Calculated properties

formula, system, functional, remark, Fermi level above the amorphous InGaZnO4 VBM at which charge states +2 and 0 have equal formation energy [eV]
O vacancy in the vicinity of the a-InGaZnO4/a-SiO2 interface (model no. 2), "4.2 Å deep in the a-InGaZnO4 layer measured from interface 1, bonded to 3 Ga", TASK, one site in one model; the glass itself may hold the carrier; includes a wider rearrangement of the stack; not converged with the cell's size; a lower structure may be missing; the same calculation in HSE06 missed its lab check, 1.86